Relaxed structures from a DFT study of Se on Ge's site at the 90° Shockley partial in Ge (Fd-3m)

They can include metastable forms and reference structures, such as a clean host or a free molecule. Learned potentials proposed many of the starting structures, and made any amorphous part.

The defect in the dipole's cell (Ge575Se, charge +2), relaxed in r2SCAN:
576
Lattice="19.6782 -19.7375 0.0104 21.9969 19.7375 -0.0297 0 0 16.0607" pbc="T T T"
Ge 20.511 -16.86 0.011
Ge 22.792 -16.017 0.016
Ge 22.699 -13.56 0.008
Ge 18.064 -12.728 0.01
Ge 24.978 -12.693 0.007
Ge 11.009 -10.292 0.019
Ge 18.026 -10.262 0.008
Ge 24.947 -10.251 0.003
Ge 20.348 -9.447 0.007
Ge 20.375 -6.985 0.007
Ge 27.265 -6.996 -0.006
Ge 15.733 -6.158 0.002
Ge 22.699 -6.164 0.003
Ge 29.573 -6.197 0.016
Ge 8.612 -6.143 0.009
Ge 29.6 -3.753 0.023
Ge 15.834 -3.688 0.003
Ge 22.8 -3.703 0.004
Ge 3.836 -2.879 0.02
Ge 18.206 -2.878 0.002
Ge 25.132 -2.881 -0.006
Ge 18.519 -0.425 0.009
Ge 1.141 0.413 0.024
Ge 20.852 0.418 -0.011
Ge 7.676 2.917 -0.005
Ge 21.147 2.87 0.001
Ge 14.357 3.021 0.016
Ge 30.612 3.59 0.024
Ge 23.494 3.702 0
Ge 37.845 3.726 -0.021
Ge 16.66 3.767 0.003
Ge 30.64 6.091 0.013
Ge 16.719 6.203 0.006
Ge 23.604 6.163 -0.001
Ge 32.988 6.933 -0.02
Ge 19.024 7.008 -0.002
Ge 25.944 6.975 0
Ge 25.979 9.444 -0.003
Ge 12.158 9.458 -0.014
Ge 19.046 9.456 0
Ge 14.457 10.255 0.023
Ge 21.35 10.28 -0.008
Ge 28.311 10.261 0.008
Ge 21.318 12.737 -0.011
Ge 28.291 12.74 -0.005
Ge 16.715 13.512 -0.013
Ge 23.622 13.561 -0.012
Ge 23.531 16.021 -0.016
Ge 18.901 16.822 -0.018
Ge 31.913 -2.997 0.147
Ge 3.506 -0.416 0.08
Ge 7.954 0.449 0.071
Ge 14.43 12.687 0.056
Ge 13.926 0.644 0.274
Ge 32.442 -0.645 0.654
Ge 11.607 0.65 1.304
Ge 34.762 -0.621 1.657
Ge 11.044 3.002 1.841
Ge 12.198 -6.079 1.942
Ge 12.235 -3.573 1.875
Ge 24.333 0.404 1.936
Ge 34.103 3.552 1.897
Ge 8.719 7.069 1.937
Ge 17.068 -16.875 1.982
Ge 19.363 -16.008 2.03
Ge 19.241 -13.553 2.013
Ge 26.128 -13.526 1.998
Ge 14.509 -12.781 2.002
Ge 21.546 -12.73 2.015
Ge 14.503 -10.282 2.01
Ge 21.504 -10.273 2.011
Ge 28.378 -10.247 1.982
Ge 16.845 -9.46 2.018
Ge 30.692 -9.493 2.001
Ge 9.833 -9.431 2.023
Ge 23.808 -9.44 2.013
Ge 30.682 -7.074 2.008
Ge 16.876 -6.979 2.022
Ge 23.831 -6.989 2.011
Ge 9.845 -6.921 2.011
Ge 19.221 -6.17 2.017
Ge 26.141 -6.174 2.003
Ge 5.039 -3.69 2.033
Ge 19.325 -3.702 2.021
Ge 26.226 -3.721 2.005
Ge 35.221 -3.014 2.021
Ge 21.674 -2.876 2.009
Ge 28.539 -2.922 2.041
Ge 7.359 -2.827 2.043
Ge 14.679 -2.814 1.987
Ge 28.783 -0.461 1.957
Ge 21.961 -0.421 1.99
Ge 17.491 0.425 2.039
Ge 39.392 0.405 1.964
Ge 4.271 2.885 2.014
Ge 17.716 2.882 2.015
Ge 24.649 2.857 1.994
Ge 27.043 3.647 1.988
Ge 20.037 3.707 2.01
Ge 6.515 3.77 1.979
Ge 13.273 3.9 1.997
Ge 27.118 6.128 1.996
Ge 34.163 6.086 2.003
Ge 20.142 6.164 2.006
Ge 13.299 6.305 2.01
Ge 29.478 6.927 2.033
Ge 15.608 7.036 2.014
Ge 22.461 6.995 2.004
Ge 29.503 9.431 2.014
Ge 15.61 9.463 2.025
Ge 22.497 9.456 2.003
Ge 17.902 10.281 2.007
Ge 24.818 10.279 2.002
Ge 17.866 12.725 2.004
Ge 24.797 12.745 1.999
Ge 20.155 13.549 2
Ge 27.116 13.579 2.002
Ge 20.063 16 1.987
Ge 22.341 16.839 1.991
Ge 22.041 19.302 1.997
Ge 32.971 -6.278 2.101
Ge 15.178 -0.383 2.085
Ge 4.677 0.434 2.087
Ge 31.652 2.736 2.124
Ge 32.95 -3.851 2.163
Ge 7.091 -0.356 2.196
Ge 31.079 0.329 2.416
Ge 11.742 -0.355 3.607
Ge 35.77 0.202 3.802
Ge 11.132 -2.763 3.91
Ge 38.234 -0.445 3.932
Ge 27.651 0.374 3.939
Ge 9.89 3.855 3.861
Ge 9.874 6.278 3.921
Ge 20.528 -16.857 4.032
Ge 15.967 -16.013 4.026
Ge 22.805 -16.008 4.032
Ge 15.71 -13.551 4.02
Ge 22.696 -13.559 4.024
Ge 18.061 -12.759 4.024
Ge 24.983 -12.727 4.017
Ge 11.004 -10.285 4.027
Ge 18.017 -10.283 4.022
Ge 24.94 -10.285 4.015
Ge 20.344 -9.466 4.02
Ge 27.233 -9.468 3.998
Ge 13.334 -9.42 4.009
Ge 20.372 -7.001 4.019
Ge 27.23 -7.041 4.009
Ge 13.352 -6.915 3.986
Ge 29.541 -6.312 4.013
Ge 22.693 -6.171 4.017
Ge 8.682 -6.054 4.03
Ge 15.715 -6.127 4.027
Ge 29.561 -3.908 4.026
Ge 36.342 -3.774 4.047
Ge 22.794 -3.713 4.013
Ge 15.788 -3.645 4.034
Ge 8.674 -3.533 4.023
Ge 3.806 -2.89 4.031
Ge 18.183 -2.862 4.029
Ge 25.116 -2.89 4.008
Ge 3.487 -0.426 4.036
Ge 25.336 -0.433 3.984
Ge 1.161 0.42 4.01
Ge 20.87 0.416 4.033
Ge 28.138 2.806 4.038
Se 35.487 2.826 3.991
Ge 14.293 2.91 3.981
Ge 21.159 2.871 4.014
Ge 7.625 3.017 4.014
Ge 16.605 3.713 4.018
Ge 23.508 3.699 4.002
Ge 16.697 6.167 4.02
Ge 23.616 6.166 4.006
Ge 32.973 6.943 4.008
Ge 19.006 6.985 4.012
Ge 25.959 6.982 4.001
Ge 12.161 7.073 4.014
Ge 19.035 9.437 4.011
Ge 12.152 9.492 4.021
Ge 25.998 9.461 4.004
Ge 14.465 10.246 4.04
Ge 21.338 10.268 4.012
Ge 28.335 10.297 4.012
Ge 21.309 12.724 4.008
Ge 28.338 12.793 4.005
Ge 16.719 13.517 4.024
Ge 23.611 13.549 4.005
Ge 23.511 16.006 3.999
Ge 18.913 16.828 3.999
Ge 18.498 -0.409 4.086
Ge 14.035 0.448 4.064
Ge 30.624 6.091 4.08
Ge 14.447 12.668 4.074
Ge 31.79 -3.013 4.184
Ge 30.576 3.59 4.151
Ge 8.053 0.629 4.3
Ge 31.218 -0.667 4.72
Ge 10.363 0.641 5.342
Ge 28.901 -0.651 5.751
Ge 10.923 2.983 5.87
Ge 19.343 -16.022 6.033
Ge 19.23 -13.565 6.041
Ge 26.126 -13.51 6.039
Ge 14.563 -12.724 6.045
Ge 21.537 -12.741 6.033
Ge 21.493 -10.285 6.031
Ge 28.385 -10.258 6
Ge 14.529 -10.245 6.015
Ge 23.798 -9.459 6.022
Ge 30.685 -9.461 6.037
Ge 9.831 -9.438 6.038
Ge 16.865 -9.442 6.028
Ge 16.892 -6.972 6.022
Ge 23.813 -7.012 6.025
Ge 30.678 -7.04 6.045
Ge 9.844 -6.933 6.034
Ge 19.234 -6.166 6.025
Ge 26.119 -6.209 6.017
Ge 12.192 -6.087 6.011
Ge 26.173 -3.773 6.02
Ge 5.021 -3.712 6.029
Ge 19.34 -3.705 6.023
Ge 12.223 -3.584 5.985
Ge 28.476 -3.03 6.007
Ge 21.686 -2.875 6.022
Ge 35.172 -2.923 6.025
Ge 7.321 -2.824 6.02
Ge 21.978 -0.423 6.034
Ge 34.872 -0.441 5.974
Ge 24.311 0.421 6.014
Ge 39.373 0.392 5.959
Ge 4.278 2.898 6.03
Ge 17.702 2.875 6.028
Ge 24.623 2.873 6.022
Ge 13.233 3.744 5.998
Ge 20.033 3.699 6.019
Ge 26.993 3.688 6.024
Ge 6.527 3.794 6.043
Ge 13.267 6.19 6.006
Ge 20.139 6.161 6.019
Ge 27.099 6.157 6.021
Ge 34.229 6.202 6.007
Ge 8.735 7.047 5.956
Ge 15.573 6.991 6.028
Ge 22.463 6.983 6.015
Ge 15.593 9.432 6.044
Ge 22.497 9.445 6.016
Ge 29.492 9.458 6.03
Ge 17.894 10.247 6.02
Ge 24.818 10.265 6.014
Ge 17.871 12.69 6.018
Ge 24.791 12.731 6.01
Ge 20.151 13.55 6.014
Ge 27.108 13.56 6.011
Ge 20.07 16.008 6.016
Ge 22.35 16.844 6.01
Ge 22.062 19.311 5.984
Ge 17.04 -16.889 6.078
Ge 32.978 -6.268 6.089
Ge 32.951 -3.844 6.141
Ge 14.634 -2.813 6.068
Ge 6.809 -0.386 6.129
Ge 4.507 0.431 6.068
Ge 17.319 0.43 6.096
Ge 31.942 2.781 6.134
Ge 29.451 6.97 6.056
Ge 14.893 -0.345 6.203
Ge 34.228 3.736 6.184
Ge 32.588 0.378 6.432
Ge 10.232 -0.389 7.62
Ge 10.854 -2.801 7.916
Ge 27.934 0.339 7.852
Ge 36.053 0.366 7.935
Ge 9.892 3.842 7.911
Ge 22.793 -16.017 8.043
Ge 22.699 -13.56 8.042
Ge 18.064 -12.728 8.049
Ge 24.978 -12.693 8.037
Ge 11.008 -10.285 8.045
Ge 18.026 -10.262 8.043
Ge 24.948 -10.251 8.034
Ge 13.345 -9.448 8.028
Ge 20.348 -9.447 8.039
Ge 27.25 -9.434 8.008
Ge 13.378 -6.959 8.001
Ge 20.375 -6.985 8.039
Ge 27.266 -6.995 8.024
Ge 15.733 -6.157 8.033
Ge 22.699 -6.164 8.034
Ge 29.574 -6.195 8.047
Ge 8.612 -6.143 8.04
Ge 36.324 -3.795 8.014
Ge 8.532 -3.667 8.029
Ge 15.834 -3.687 8.033
Ge 22.8 -3.703 8.035
Ge 18.206 -2.878 8.032
Ge 25.131 -2.88 8.025
Ge 38.354 -0.452 7.994
Ge 18.519 -0.425 8.04
Ge 25.509 -0.436 7.958
Ge 20.852 0.418 8.02
Ge 28.19 2.806 7.987
Ge 7.677 2.917 8.026
Ge 21.146 2.871 8.032
Ge 14.357 3.022 8.047
Ge 23.493 3.702 8.03
Ge 37.845 3.725 8.046
Ge 16.66 3.767 8.033
Ge 30.636 6.094 8.044
Ge 16.719 6.203 8.036
Ge 23.604 6.163 8.029
Ge 9.866 6.264 7.965
Ge 32.982 6.941 8.038
Ge 12.165 7.037 8.008
Ge 19.024 7.008 8.029
Ge 25.944 6.976 8.032
Ge 25.979 9.444 8.028
Ge 12.158 9.457 8.016
Ge 19.046 9.456 8.032
Ge 21.35 10.28 8.023
Ge 28.311 10.262 8.041
Ge 21.318 12.736 8.023
Ge 28.29 12.74 8.026
Ge 16.717 13.507 8.014
Ge 23.622 13.561 8.02
Ge 23.531 16.021 8.021
Ge 18.9 16.821 8.018
Ge 20.512 -16.861 8.052
Ge 15.745 -13.55 8.055
Ge 29.604 -3.75 8.055
Ge 3.835 -2.88 8.052
Ge 3.505 -0.416 8.113
Ge 1.14 0.412 8.068
Ge 7.954 0.449 8.102
Ge 35.563 2.801 8.07
Ge 30.6 3.595 8.084
Ge 14.457 10.254 8.053
Ge 14.431 12.686 8.087
Ge 31.915 -2.99 8.182
Ge 13.926 0.644 8.305
Ge 32.477 -0.649 8.715
Ge 11.607 0.65 9.334
Ge 34.786 -0.636 9.755
Ge 12.236 -3.574 9.905
Ge 11.044 3.002 9.872
Ge 26.127 -13.526 10.029
Ge 21.544 -12.729 10.046
Ge 14.504 -10.29 10.043
Ge 21.506 -10.272 10.043
Ge 28.376 -10.249 10.012
Ge 30.69 -9.496 10.032
Ge 23.809 -9.439 10.043
Ge 30.68 -7.077 10.038
Ge 23.833 -6.988 10.041
Ge 9.846 -6.924 10.041
Ge 19.222 -6.168 10.048
Ge 26.143 -6.171 10.033
Ge 12.199 -6.08 9.974
Ge 26.231 -3.718 10.035
Ge 35.22 -3.023 10.042
Ge 21.674 -2.875 10.04
Ge 14.68 -2.815 10.018
Ge 28.796 -0.454 9.988
Ge 21.961 -0.42 10.02
Ge 24.333 0.405 9.968
Ge 39.377 0.416 10.021
Ge 4.269 2.884 10.046
Ge 17.716 2.883 10.046
Ge 24.649 2.858 10.024
Ge 34.152 3.541 10.041
Ge 27.043 3.647 10.022
Ge 20.038 3.708 10.041
Ge 6.513 3.77 10.009
Ge 13.272 3.899 10.028
Ge 27.12 6.127 10.027
Ge 34.162 6.06 10.03
Ge 20.142 6.165 10.037
Ge 13.298 6.304 10.041
Ge 15.608 7.035 10.044
Ge 22.462 6.995 10.035
Ge 8.718 7.068 9.967
Ge 29.504 9.429 10.045
Ge 22.498 9.456 10.035
Ge 17.901 10.281 10.038
Ge 24.819 10.279 10.033
Ge 17.864 12.725 10.036
Ge 24.797 12.745 10.031
Ge 20.153 13.55 10.031
Ge 27.116 13.579 10.034
Ge 20.058 15.999 10.026
Ge 22.335 16.842 10.024
Ge 22.025 19.303 10.034
Ge 17.06 -16.859 10.065
Ge 19.35 -16.011 10.058
Ge 19.242 -13.555 10.052
Ge 14.505 -12.786 10.056
Ge 16.844 -9.459 10.052
Ge 9.835 -9.436 10.058
Ge 16.876 -6.979 10.053
Ge 32.967 -6.284 10.131
Ge 5.039 -3.69 10.066
Ge 19.325 -3.701 10.051
Ge 28.543 -2.916 10.072
Ge 7.36 -2.828 10.074
Ge 15.178 -0.383 10.115
Ge 4.677 0.433 10.12
Ge 17.491 0.425 10.069
Ge 31.699 2.756 10.145
Ge 29.48 6.926 10.072
Ge 15.61 9.462 10.056
Ge 32.953 -3.86 10.19
Ge 7.091 -0.356 10.227
Ge 31.089 0.35 10.442
Ge 11.742 -0.356 11.637
Ge 35.765 0.349 11.85
Ge 11.133 -2.764 11.941
Ge 9.887 3.855 11.891
Ge 24.982 -12.727 12.047
Ge 24.94 -10.284 12.045
Ge 20.347 -9.458 12.05
Ge 27.232 -9.467 12.028
Ge 13.334 -9.423 12.04
Ge 20.377 -6.997 12.049
Ge 27.231 -7.04 12.039
Ge 13.353 -6.919 12.016
Ge 29.541 -6.31 12.042
Ge 22.697 -6.167 12.047
Ge 22.798 -3.71 12.043
Ge 25.119 -2.887 12.038
Ge 25.342 -0.43 12.014
Ge 38.179 -0.446 11.964
Ge 1.157 0.423 12.04
Ge 27.656 0.379 11.968
Ge 35.495 2.818 12.011
Ge 14.293 2.909 12.012
Ge 21.161 2.871 12.045
Ge 7.622 3.016 12.045
Ge 16.605 3.713 12.049
Ge 23.51 3.699 12.034
Ge 37.813 3.69 12.022
Ge 23.617 6.166 12.036
Ge 9.873 6.278 11.951
Ge 32.989 6.93 12.044
Ge 19.005 6.986 12.043
Ge 25.961 6.98 12.033
Ge 12.16 7.072 12.045
Ge 19.034 9.438 12.042
Ge 26 9.459 12.034
Ge 21.338 10.268 12.042
Ge 28.337 10.295 12.044
Ge 21.307 12.723 12.039
Ge 28.339 12.792 12.036
Ge 23.609 13.55 12.036
Ge 23.508 16.007 12.03
Ge 18.904 16.841 12.029
Ge 20.523 -16.853 12.062
Ge 22.8 -16.008 12.062
Ge 15.734 -13.579 12.052
Ge 22.696 -13.559 12.054
Ge 18.054 -12.745 12.054
Ge 11.007 -10.298 12.059
Ge 18.025 -10.279 12.052
Ge 8.683 -6.058 12.062
Ge 15.715 -6.128 12.057
Ge 29.566 -3.906 12.055
Ge 36.337 -3.775 12.074
Ge 15.789 -3.646 12.065
Ge 8.675 -3.535 12.054
Ge 3.804 -2.89 12.062
Ge 18.183 -2.862 12.06
Ge 3.482 -0.426 12.067
Ge 18.498 -0.409 12.117
Ge 14.035 0.447 12.094
Ge 20.87 0.417 12.064
Ge 28.152 2.809 12.066
Ge 30.638 6.082 12.11
Ge 16.696 6.167 12.05
Ge 12.151 9.49 12.051
Ge 14.464 10.244 12.07
Ge 14.447 12.666 12.104
Ge 16.717 13.521 12.055
Ge 31.795 -3.009 12.209
Ge 30.594 3.579 12.176
Ge 8.053 0.629 12.33
Ge 31.227 -0.659 12.741
Ge 10.363 0.641 13.372
Ge 28.909 -0.649 13.776
Ge 10.923 2.983 13.9
Ge 14.53 -10.255 14.043
Ge 28.384 -10.259 14.031
Ge 26.12 -6.207 14.047
Ge 12.193 -6.089 14.04
Ge 26.176 -3.771 14.05
Ge 12.223 -3.586 14.015
Ge 28.479 -3.027 14.035
Ge 7.322 -2.824 14.049
Ge 34.881 -0.459 13.965
Ge 24.314 0.421 14.043
Ge 39.361 0.406 13.964
Ge 13.233 3.744 14.028
Ge 20.034 3.699 14.049
Ge 34.233 6.148 14.042
Ge 13.267 6.19 14.036
Ge 20.139 6.161 14.05
Ge 8.734 7.046 13.986
Ge 22.464 6.983 14.046
Ge 22.497 9.445 14.046
Ge 24.819 10.264 14.044
Ge 17.867 12.694 14.049
Ge 24.791 12.731 14.039
Ge 20.149 13.551 14.043
Ge 27.108 13.56 14.041
Ge 20.064 16.007 14.037
Ge 22.344 16.847 14.038
Ge 22.048 19.313 14.009
Ge 17.031 -16.869 14.053
Ge 19.33 -16.026 14.064
Ge 19.23 -13.566 14.062
Ge 26.125 -13.511 14.069
Ge 14.553 -12.733 14.053
Ge 21.534 -12.741 14.062
Ge 21.495 -10.284 14.06
Ge 23.798 -9.458 14.052
Ge 30.683 -9.463 14.067
Ge 9.834 -9.445 14.069
Ge 16.863 -9.443 14.055
Ge 16.892 -6.974 14.053
Ge 23.814 -7.011 14.055
Ge 30.676 -7.043 14.074
Ge 9.846 -6.937 14.066
Ge 32.975 -6.271 14.117
Ge 19.234 -6.166 14.055
Ge 5.021 -3.712 14.057
Ge 19.34 -3.704 14.054
Ge 21.687 -2.875 14.052
Ge 35.166 -2.925 14.055
Ge 14.634 -2.813 14.098
Ge 21.98 -0.422 14.064
Ge 4.507 0.431 14.096
Ge 17.319 0.43 14.126
Ge 4.274 2.897 14.059
Ge 17.703 2.875 14.059
Ge 24.628 2.873 14.053
Ge 27.002 3.687 14.051
Ge 34.298 3.674 14.05
Ge 6.523 3.793 14.074
Ge 27.104 6.155 14.052
Ge 15.573 6.991 14.059
Ge 29.456 6.965 14.081
Ge 15.592 9.431 14.075
Ge 29.495 9.453 14.06
Ge 17.892 10.25 14.052
Ge 32.95 -3.85 14.167
Ge 6.809 -0.386 14.158
Ge 14.893 -0.345 14.234
Ge 31.982 2.797 14.159
Ge 32.605 0.388 14.445
Ge 10.232 -0.389 15.65
Ge 10.854 -2.801 15.946
Ge 27.937 0.338 15.877
Ge 36.058 0.374 15.92
Ge 9.892 3.842 15.941
Ge 27.249 -9.435 16.039
Ge 13.378 -6.961 16.031
Ge 36.322 -3.787 16.042
Ge 38.356 -0.452 16.003
Ge 25.51 -0.436 15.988
Ge 28.196 2.804 16.019
Ge 35.562 2.805 16.035
Ge 9.866 6.264 15.995
Ge 12.165 7.037 16.039
Ge 15.745 -13.55 16.063
Ge 13.345 -9.45 16.052
Ge 8.532 -3.667 16.058
